According to r2SCAN+rVV10, an O atom (bonded to 3 Cu of the surface) of reacted HO2 (split into OH (on Cu) and O (on Cu)) on bare Cu(111) (coverage 1.14 per nm²) (remark: other products may be lower) has a shortest bond length O-Cu (to the surface) of 1.87 Å, a longest bond length O-Cu (to the surface) of 1.89 Å and a height above the adsorbate-free surface's top heavy atom of 1.2 Å.